First-principles data

HSE06 predicts that CaHfPb2O6 (P4mm) (remark: doubtful: two programs disagree under PBEsol) has an average nearest-neighbor distance at the 12-coordinate Ca site of 2.930 Å. rVV10 predicts that monoclinic C10H8As3O6V (C2) has a calculated minimum vertical band gap of 1.675 eV. PET-OMat-S (machine-learned potential) predicts that rhombohedral Sn3Co8Cu4Si (R-3m) has an average volume per atom of 13 Å3/atom. PBEsol predicts that anticotunnite Li2O (+0.75% strain applied along the [001] axis) (remark: doubtful) has a hole effective mass (harmonic mean over directions) of 1.500 m_0. LDA gives cubic ZnHg2La (Fm-3m) an isotropic aggregate VP of 2.714 km s⁻¹, a transverse elastic wave velocity in the polycrystal of 0.663 km s⁻¹ and an elastic Debye temperature θD of 79.73 K. HISS predicts that monoclinic SnZn2Ba2 (C2/c) (in the unit cell of Ba2Au2Sn) has a near-Fermi-level density of states (DOS, window half-width ≈ 0.2 eV) of 0.558 states/eV per atom. HSE06 gives Ba4AgAuO6 (Cmcm) (at 20 GPa) a calculated band-gap energy of 2.7 eV. RPA@r²SCAN predicts that cubic MoN (Pm-3m) has an energy difference ΔE with respect to the P63/mmc phase of 113.0 meV/atom. r²SCAN predicts that monoclinic BiIn2AgNi3 (Cm) has a ρ_calc of 9.613 g/cc, a mean nearest-neighbour distance of 2.564 Å, a lattice parameter a of 12.22 Å, a b-axis length of 4.192 Å, a unit cell dimension c of 5.183 Å and an angle β between the conventional lattice vectors a and c of 109.9 degrees. r²SCAN gives PbMgSe2 (P4/mmm) an enthalpy of formation of -0.6 eV per atom. mBEEF gives tetragonal BeO (P4_2/mnm) ((100)-plane biaxial strain: +3%, cell clamped out of plane) a calculated band-gap energy of 7.9 eV. Experiment gives unstrained BeO (P63mc) a band gap of 10.59 eV (ground-state structure, not zinc-blende; at Γ). N12 predicts that tetragonal AlGa4Ir (I4/mcm) ((001)-plane biaxial strain: -3.6%, cell clamped out of plane) has a calculated band-gap energy of 0.0 eV. HSE06+D3 predicts that CdClI (P21/m) has a lattice parameter a of 6.878 Å, a b-axis length of 4.116 Å, a unit cell dimension c of 6.953 Å, a ρ_calc of 4.666 g/cc, a mean nearest-neighbour distance of 2.741 Å and an angle β between the conventional lattice vectors a and c of 96.46 degrees. PBEsol predicts that tetragonal CdCuGe2As4 (I-4) (biaxially strained by -1.2% in the (001) plane) (remark: doubtful: the average over energy may be far from the value at the Fermi level itself, and can even change the other way) has a near-Fermi-level density of states (DOS, window half-width ≈ 0.2 eV) of 0.420 states/eV per atom. r²SCAN gives Sr2PtPd3Ga4 (P-4m2) a lattice parameter a of 4.420 Å, a unit cell dimension c of 10.20 Å, a ρ_calc of 8.072 g/cc and a mean nearest-neighbour distance of 2.706 Å. rev-vdW-DF2 predicts that VTe2 (R3m) (at 0.5 GPa) has a net spin moment of 0.3 Bohr magnetons per atom. r²SCAN predicts that orthorhombic Sb2O5 (Cmmm) has a ρ_calc of 5.663 g/cc, a mean nearest-neighbour distance of 1.931 Å, a lattice parameter a of 3.906 Å, a b-axis length of 12.80 Å, a unit cell dimension c of 3.793 Å and a minimum nearest-neighbour distance for Sb of 1.896 Å. When Sb2O5 (C2/c) is measured, the density is 6.7 g/cm³. r²SCAN predicts that Fe3Pt2Ni (C2/m) has an enthalpy of formation of -0.2 eV per atom. PET-OMat-S (machine-learned potential) gives orthorhombic Ni5PdIr (Imm2) a min. optical phonon freq. at Γ (imag. as negative) of 75.38 cm-1. r²SCAN+D3(BJ) gives monoclinic ordered GaSe0.5S0.5 (Cm) (-2% strain applied along the [100] axis) an average volume per atom of 24 Å3/atom. PBEsol predicts that rhombohedral TmAgS2 (R-3m) (in the unit cell of KTmS2) has a net spin moment of 0.5 Bohr magnetons per atom. PBEsol gives orthorhombic PbInPt10 (Pmmm) a bulk modulus B of 234 GPa. SevenNet-0 (machine-learned potential) gives CaAg2Si2 (I4/mmm) (+1.2% biaxial strain in the (100) plane) an energy relative to the unstrained structure of 1.837 meV/atom and an average in-plane stress (σxx + σyy)/2 (tensile > 0) of 1.252 GPa. TPSSh gives hexaiodobenzene (C6I6) ((001)-plane biaxial strain: -2.25%, cell clamped out of plane) a calculated minimum vertical band gap of 1.993 eV.